## pair of neutral Ni and Cd atoms in vacuum, lowest electronic state found, spin-unrestricted
scalar-relativistic r²SCAN results
net number of unpaired spins (0.9 Å apart): 2
net number of unpaired spins (1 Å apart): 2
net number of unpaired spins (1.1 Å apart): 2
net number of unpaired spins (1.2 Å apart): 0.00
net number of unpaired spins (1.3 Å apart): 0.00
net number of unpaired spins (1.4 Å apart): 0.00

## stepped Si(001)-(2×1) with nonrebonded SB steps, H-terminated except at the reaction site, reaction GeH2(g) → GeH2* (addition to dangling bonds; the Ge atom bridges the two sites) at two neighbouring atoms of a step's edge (bare Si and bare Si), 4.73 nm² cell
RPBE//r²SCAN+rVV10 results
remark: not checked against measurements
reaction energy (from the separated reactants to the product): -2.61 eV

## the gas-phase dissociation n-C3F7OCH3⁺ (in loosely held pieces) → n-C3F7 + OCH3⁺ (rearranged), parent molecule: heptafluoropropyl methyl ether
ωB97M-V//ωB97X-D3(BJ) results
remark: not checked against measurements
dissociation energy at 0 K: 0.46 eV

## In_2 cluster adsorbed on Ta(110), lowest flat-lying form
r²SCAN+rVV10 results
shortest In-In distance within the cluster: 2.99 Å
shortest distance to a surface Ta atom: 2.88 Å
net Bader charge on the cluster: -0.29 e
net Hirshfeld spin moment on the cluster: 0.0 μB
adhesion energy against the free cluster frozen in this shape (positive if bound): 5.10 eV

## e⁻ + Si2Cl6 → [SiCl3]⁻ + SiCl3 (DEA, gas phase)
CCSD(T)//ωB97X-D3(BJ) results
remark: not checked against measurements
thermochemical threshold energy at 0 K: 0.45 eV

## bare ruthenium(0001), reaction H2 → H* + H*, 1.01 nm² cell
r²SCAN+rVV10 results
remark: not checked against measurements
reaction energy (from the separated reactants to the adsorbed products): -1.38 eV

## Al2Cu (I4/mcm), bromine trapped by the copper vacancy, Br next to 6 Al and 2 Cu, one Al atom moved from its own site to a site of Cu
r²SCAN results
vibrational energy ħω of Br in the fixed host (lowest of three modes): 14 meV
vibrational energy ħω of Br in the fixed host (middle of three modes): 16 meV
vibrational energy ħω of Br in the fixed host (highest of three modes): 18 meV

## amorphous In-Ga oxide (In:Ga = 3:1), metal with the most spin at an O vacancy (charge +1)
r²SCAN results
remark: not checked against measurements; a learned potential made the glass; this method's Ga and In couplings were 30 to 70% too small in two measured radicals; the isotropic part lacks core polarization; such forms are almost never the stable ones; most sites may ionize in a larger cell
isotropic ¹¹⁵In hyperfine coupling (mean over 6 sites where that is In): 2433 MHz
isotropic ¹¹⁵In hyperfine coupling (lowest of 6 sites where that is In): 959 MHz
isotropic ¹¹⁵In hyperfine coupling (highest of 6 sites where that is In): 5305 MHz
scatter (1σ) of the isotropic ¹¹⁵In hyperfine coupling (over 6 sites where that is In): 1559 MHz

## amorphous InGaZnO4 of low density (5.24 g/cm³), Ga atom (bonded to 5 O at 1.87 to 2.05 Å), defect-free, quenched sample 6
r²SCAN results
remark: such values missed their lab check; a learned potential made the glass
quadrupole coupling C_Q of ⁷¹Ga: -8.1 MHz
field-gradient asymmetry η: 0.47

## Al3Zr4 (P6/mmm), zirconium-on-aluminum antisite defect (Zr_Al)
r²SCAN + dilute-defect thermodynamics with r²SCAN vibrations results
remark: not checked against measurements; uses lower magnetic states in which it wasn't relaxed
log10 of the equilibrium concentration per lattice site at 400 °C (stoichiometric crystal): -10.9
log10 of the equilibrium concentration per lattice site at 400 °C (0.2 at.% excess Al): -19.1
log10 of the equilibrium concentration per lattice site at 400 °C (0.2 at.% excess Zr): -2.7

## CH3CH2CH2C adsorbed on Co(0001)
optB88-vdW//rev-vdW-DF2 results
remark: the same calculation in rev-vdW-DF2 missed its lab check
formation energy (against CH4(g) and H2(g)): 2.42 eV

## gas-phase dissociative electron attachment e⁻ + AlBr3(SMe2) → AlBr2(SMe2) + Br⁻
B2GP-PLYP-D3(BJ)//ωB97X-D3(BJ) results
remark: not checked against measurements
thermochemical threshold energy at 0 K: 1.25 eV

## an O vacancy in amorphous In-Ga-Zn oxide (In:Ga:Zn = 1:3:6), 154-atom sample no. 8
HSE06 + transition-state theory with r²SCAN prefactors results
remark: a learned potential made the glass; not checked against measurements
log10 of the defect's diffusivity in cm²/s (at 100 °C, Fermi level at the conduction band minimum, with trapping at charge 0): -16.7
log10 of the defect's diffusivity in cm²/s (at 200 °C, Fermi level at the conduction band minimum, with trapping at charge 0): -13.6
log10 of the defect's diffusivity in cm²/s (at 300 °C, Fermi level at the conduction band minimum, with trapping at charge 0): -11.5
log10 of the defect's diffusivity in cm²/s (at 400 °C, Fermi level at the conduction band minimum, with trapping at charge 0): -10.0

## amorphous Si3N4 with 4.3 NH2 and 4.3 NH per nm², reaction N-H* + HfCl4 → N-HfCl3* + HCl at a full inhibitor layer of trichloro(propyl)silane (bound by Si(nPr)Cl3 + H* → SiC3H7Cl2* + HCl; 2.6 per nm²), less one molecule per cell,, 1.16 nm² cell
r²SCAN+rVV10 results
remark: not checked against measurements; its edge-sharing tetrahedra may be unusually reactive; one patch of a glass that a learned potential made; the slab has a lower form
reaction energy (from the separated reactants to the separated products): 0.87 eV

## Si–N bond-breaking reaction between H2PO4⁻ and a cluster mimicking silicon nitride (Si(NHSiH3)2(OH)-NHSiH3) under aqueous conditions, 3 further explicit waters, etchant at 1 mol/L, a second alternative to the lowest path found, associative path
ωB97M-V/C-PCM//B3LYP-D4 results
remark: this method missed its lab check; ωB97M-V's Si-N barriers are far below those from measured etch rates
Gibbs energy barrier at 25 °C (largest rise from the reactants or any minimum reached first): 79.1 kJ/mol

## aqueous half-reaction [SnF(OH)3(H2O)2] + 2 H⁺ + 2 e⁻ ⇌ [SnF(OH)(H2O)2] + 2 H2O
LC-ωPBE-D3(BJ)/SMD//B3LYP-D4 with no outer waters results
remark: the same calculation in ωB97M-V/SMD missed its lab check; the method's mean absolute error on like measurements is 0.44 V
standard reduction potential vs SHE: 0.21 V